First-principles data

InAlN2 (No. 156), +1% uniaxial deformation along [0001], cell otherwise fixed by PBEsol (remark: doubtful) -> static dielectric constant 11
cubic perovskite SrSnO3 by PBE (remark: doubtful) -> static dielectric constant 91; vs lab value: SrSnO3 (Pnma): static permittivity = 12 (ceramic)
MgZnSeTe (R3m) by PBEsol -> static dielectric constant 9
MgTe (No. 186), [11-20] axis strained uniaxially by +1% by PBEsol -> static dielectric constant 8; vs lab value: unstrained MgTe (β, wurtzite, P63mc): static permittivity = 6.1
GaAl4Sb5 (Imm2) by PBEsol (remark: doubtful) -> static dielectric constant 14
MgScGaO4 (No. 160) by PBEsol -> static dielectric constant 15
Zn2InAlO5 (P63/mmc), +2% biaxial strain in the (0001) plane by PBEsol -> static dielectric constant 11
SnGeO4 (No. 65), +2% equibiaxial strain in (001), other strain components zero by PBEsol (remark: doubtful) -> static dielectric constant 15
SiO2 (No. 15) by PBE -> static dielectric constant 4; vs lab value: SiO2 (amorphous, fused quartz): static permittivity = 3.78 (at 1 kHz)
Ag3SCl (R3) by PBEsol (remark: doubtful) -> static dielectric constant 15
CdZnF4 (No. 65), [100] axis strained uniaxially by -2% by PBEsol -> static dielectric constant 8
fluorite-type BaCl2 by PBE+D3(BJ) -> static dielectric constant 8; vs lab value: BaCl2 (Pnma): static permittivity = 11.4 (293 K, anhydrous, at 60 MHz)
zinc-blende GeC (No. 216), (001) in-plane biaxial strain of -1% by PBEsol -> static dielectric constant 11
TiSiO4 (No. 65) by PBEsol (remark: doubtful) -> static dielectric constant 102; vs lab value: Ti0.5Si0.5O2 (alloy): static permittivity = 23 (sol-gel film calcined at 600 C, 0.5 kHz to 13 MHz, approximate)
antifluorite Na2O, [111] axis strained uniaxially by -2.4% by LDA -> static dielectric constant 7; vs lab value: unstrained Na2O (Fm-3m): static permittivity = 15 (at 450 MHz)
RbKCl2 (No. 123), [100] axis strained uniaxially by +1.5% by PBE -> static dielectric constant 6
Zn2SSe (No. 156) by PBE -> static dielectric constant 10
Mo2Se3Te (P3m1), +1.6% biaxial strain in the (0001) plane, other dimensions held by PBE+D3(BJ) (remark: doubtful) -> static dielectric constant 16
wurtzite AlN (P63mc), -0.8% biaxial strain in the (10-10) plane by PBE+D3(BJ) -> static dielectric constant 8; vs lab value: unstrained AlN (hexagonal, P63mc): static permittivity = 8.9 (at 1 MHz)
MgCdS2 (P3m1), -2% uniaxial strain along [11-20] by PBEsol -> static dielectric constant 8
matlockite (PbFCl) (P4/nmm) by r2SCAN -> static dielectric constant 45
Rb4GaVF12 (No. 164), [0001] axis strained uniaxially by -3% by PBEsol (remark: doubtful) -> static dielectric constant 7
SrAgSF (No. 129), -3.6% uniaxial deformation along [001], cell otherwise fixed by PBEsol (remark: doubtful) -> static dielectric constant 15
ScBN2 (No. 156) by PBEsol -> static dielectric constant 36
LaCuOSe (No. 129) by PBE -> static dielectric constant 23
Ga7BP8 (Pm) by PBEsol (remark: doubtful) -> static dielectric constant 12
YScAlN3 (P3m1) by r2SCAN -> static dielectric constant 39
BaZnF4 (Cmc21), +1% uniaxial strain along [100] by PBEsol -> static dielectric constant 14
B1 AgCl, [110] axis strained uniaxially by +0.75% by PBEsol -> static dielectric constant 12; vs lab value: unstrained AgCl (rock salt (B1), Fm-3m): static permittivity = 12.3 (at 1 MHz)
wurtzite ZnS by PBE -> static dielectric constant 9; vs lab value: ZnS (cubic, F-43m): static permittivity = 8.37 (single crystal, 298 K)
YAlO3 (No. 155) by PBEsol -> static dielectric constant 18; vs lab value: YAlO3 (Pnma): static permittivity = 16 (300 K, at 10 GHz)
t-BaSnF4, [110] axis strained uniaxially by +1% by PBE+D3(BJ) -> static dielectric constant 37